First-principles data

According to r2SCAN+rVV10, the ligand transfer F* + Al(CH3)3 → CH3* + AlF(CH3)2, which hands CH3 to a top Hf atom (originally bonded to 6 F) on HfOF2 (amorphous) (surface area of 1.39 nm² per cell) (remark: this method missed its lab check on barriers; a higher saddle may lie on the way; a more strongly bound state lies off this path; one site of one small amorphous model; the barrier may be largely the molecule's release from another site) has a highest overall barrier between any state and a later state, with the desorption step counted of 2.04 eV.